## low-density amorphous structure of InGaZnO₄ at 4.75 grams per cubic centimetre, In atom (bonded to 4 O; 3.86 Å from the defect) at an O vacancy (charge 0; the missing O was bonded to 3 In; nearest metals In at 1.8 Å, In at 1.9 Å, In at 2.3 Å, Ga at 3.2 Å and Zn at 3.6 Å)
HSE06 on r²SCAN geometries results
remark: such values missed their lab check, which had only other elements; a learned potential made the glass
¹¹⁵In nuclear quadrupole coupling constant (C_Q): -122 MHz

## amorphous-phase In₂O₃, In atom (bonded to 6 O; 3.38 Å from the defect) at an O vacancy holding two H (charge +2; as one H on metal and a hydroxyl; the missing O was bonded to 4 In; nearest metals In at 2.0 Å, In at 2.1 Å, In at 2.7 Å, In at 2.8 Å and In at 3.8 Å)
DFT-r2SCAN results
remark: such values missed their lab check, which had only other elements; a learned potential made the glass
¹¹⁵In nuclear quadrupole coupling constant (C_Q): -177 MHz
EFG asymmetry parameter η: 0.14

## amorphous mixed oxide of indium, gallium and zinc in the atomic proportions 2:2:1, In atom (with a share of the trapped electrons; neighbours O at 2.17, 2.18, 2.20 and 2.25 Å; nearest metal Ga at 2.64 Å; 2.79 Å from the defect) at interstitial H (charge -1; as a hydroxyl; nearest metals Ga at 2.7 Å, In at 2.7 Å, In at 2.8 Å, In at 2.9 Å and In at 3.1 Å)
HSE06 on r²SCAN geometries results
remark: such values missed their lab check, which had only other elements; a learned potential made the glass; metals trap two of the electrons, and in HSE06 such forms are almost never as stable as charge +1
¹¹⁵In nuclear quadrupole coupling constant (C_Q): -306 MHz
EFG asymmetry parameter η: 0.83

## amorphous mixed oxide of indium, gallium and zinc in the atomic proportions 4:2:3, In atom (bonded to 5 O; 3.09 Å from the defect) at an O vacancy holding one H (charge +1; as H on metal; the missing O was bonded to 3 In and 1 Zn; nearest metals In at 1.9 Å, Zn at 2.0 Å, In at 2.5 Å, In at 3.1 Å and Zn at 3.5 Å)
LAK on r²SCAN geometries results
remark: such values missed their lab check, which had only other elements; a learned potential made the glass
¹¹⁵In nuclear quadrupole coupling constant (C_Q): -290 MHz

## amorphous In-Ga-Zn oxide (In:Ga:Zn = 4:1:1), In atom (bonded to 6 O at 2.05 to 2.27 Å), defect-free, quenched sample 2
r²SCAN with semicore states results
remark: such values missed their lab check, which had only other elements; a learned potential made the glass
¹¹⁵In nuclear quadrupole coupling constant (C_Q): -150 MHz

## amorphous mixed oxide of indium, gallium and zinc in the atomic proportions 10:1:1, In atom (neighbours O at 2.10, 2.11, 2.11 and 2.22 Å; H at 1.97 Å; nearest metal In at 3.24 Å; 1.97 Å from the defect) at an O vacancy holding one H (charge -1; as H on metal; the missing O was bonded to 3 In; nearest metals In at 2.1 Å, In at 2.2 Å, In at 2.4 Å, Ga at 2.9 Å and In at 3.5 Å)
DFT-r2SCAN results
remark: such values missed their lab check, which had only other elements; a learned potential made the glass; it may ionize in a larger cell; metals trap two of the electrons, and in HSE06 such forms are almost never as stable as charge +1; includes a lasting rearrangement of the glass; the sign means little, as η is near 1
¹¹⁵In nuclear quadrupole coupling constant (C_Q): 253 MHz
EFG asymmetry parameter η: 0.91

## amorphous In-Ga oxide (In:Ga = 3:1), In atom (bonded to 5 O; 3.20 Å from the defect) at an O vacancy holding one H (charge +1; as H on metal; the missing O was bonded to 4 In; nearest metals In at 2.0 Å, In at 2.4 Å, In at 2.5 Å, In at 2.6 Å and In at 3.2 Å)
DFT-r2SCAN results
remark: such values missed their lab check, which had only other elements; a learned potential made the glass
¹¹⁵In nuclear quadrupole coupling constant (C_Q): 189 MHz
EFG asymmetry parameter η: 0.43

## amorphous mixed oxide of indium, gallium and zinc in the atomic proportions 3:1:2, In atom (bonded to 6 O; 3.68 Å from the defect) at an O vacancy (charge +2; the missing O was bonded to 1 In, 2 Ga and 1 Zn; nearest metals Zn at 2.0 Å, In at 2.1 Å, Ga at 2.2 Å, Ga at 2.3 Å and In at 3.7 Å)
LAK on r²SCAN geometries results
remark: such values missed their lab check, which had only other elements; a learned potential made the glass; includes a lasting rearrangement of the glass
¹¹⁵In nuclear quadrupole coupling constant (C_Q): 192 MHz